DFT results

[perturbation theory (r2SCAN)] ordered Mg0.25Zn0.75Sb in P21, temperature: 600, bands: hse06, carriers: holes, doping: 19: ion-clamped dielectric constant passed to AMSET = 19.1
[r2SCAN+U] Cu2 Mn1 O8 Ti2 in Pmn21: min. optical phonon freq. (Γ point) = 61 cm^-1
[r2SCAN+rVV10] Be13 Cu2 Te14 in P2221: formation energy per atom = -0.39 eV per atom
[r2SCAN+U] Fe1 Ga1 O4 Zn1 in Imma: bulk modulus B = 190 GPa
[r2SCAN] Al4 O11 Pb1 Pt2 in P63mc: formation energy per atom = -2.13 eV per atom
[r2SCAN+U] brannerite-type magnesium metavanadate: bulk modulus B = 60 GPa
[Boltzmann equation in r2SCAN] Be1 Ga2 Ge1 N4 in I-4, temperature: 300: orientationally averaged κ_lat at 300 K from r2SCAN = 75.1 W/m·K, lattice thermal conductivity along the least conductive direction at 300 K (BTE, r2SCAN) = 71.39 W/m·K, κ_L,max/κ_L,min at 300 K (r2SCAN, BTE) = 1.08, average relative linewidth ⟨Γ/ω⟩ at 300 K from the r2SCAN phonon Boltzmann equation = 0.27 %, coherence fraction κ_C/(κ_P + κ_C) at 300 K from r2SCAN BTE calculations = 0.12 %
[r2SCAN] Al2 Ge1 N4 Zn1 in P-42m: mass density = 4.76 g/cm3, decomposition energy ΔE_d (compound minus competing phases) = 39 meV per atom, crystal binding energy relative to isolated atoms = 4.91 eV per atom
[r2SCAN] Al3 Ca3 Si5 Sr1 in P3m1: α²F-weighted log-average phonon energy from r2SCAN = 14.1 meV, intrinsic London penetration depth calculated with r²SCAN = 67 nm, r2SCAN superconducting coherence length in the clean limit = 72 nm, relative spread of the superconducting gap Δ_k across the Fermi surface in r2SCAN = 68 %, r2SCAN-calculated λ × mean-squared phonon energy = 307 meV²
[r2SCAN] bismuth niobate (BiNbO4) in P2/c, (11-1) slab: ionisation energy = 6.89 eV
[r2SCAN+rVV10] Cs2 Si1 Te3 in C2/m: decomposition energy ΔE_d (compound minus competing phases) = -5 meV per atom
[r2SCAN] Co16 Lu5 Zr3 in P-4m2: formation energy per atom = -0.21 eV per atom
[PBEsol] K1 Pd1 Te1 in Pnma: formation energy per atom = -0.64 eV per atom
[AMSET (r2SCAN's bands fitted to HSE06's, with spin-orbit coupling)] 6H-gallium phosphide, temperature: 300, bands: hse06, carriers: holes, doping: 19: AMSET thermopower at 300 K for 10¹⁹ cm⁻³ hole doping = 286 μV K⁻¹, peak thermoelectric power factor (PF) for holes calculated with AMSET at 300 K = 20.0 μW/(cm K²), doping-optimised p-type AMSET power factor along the most favourable axis at 300 K = 22.5 μW/(cm K²), best-to-worst-axis S²σ ratio at 300 K from AMSET, at the hole concentration that maximises the best-axis S²σ = 1.5, maximum p-type thermoelectric figure of merit at 300 K (assumed κ_L) = 0.45
[r2SCAN+rVV10] KSrBi in Pnma, (011) surface: surface energy γ = 0.50 J/m²
[r2SCAN] C4 Hf3 Sc1 in R-3m: majority-minus-minority spin polarisation of the current = 0.00 %, smallest principal plasma frequency = 3.68 eV, maximum plasma frequency over all directions = 4.76 eV, ρ_0λ = 15.1 10⁻¹⁶ Ω m², ρ × λ (best axis) = 13.4 10⁻¹⁶ Ω m², ρλ along the worst axis = 20.5 10⁻¹⁶ Ω m²